Simulation summary

We ran PBEsol on rhombohedral Ga1 In1 P1 Sb1 (R3m, rhombohedral) (+1.5% [11-20] uniaxial strain) and found that its avg. transverse strain εT is -0.478 %.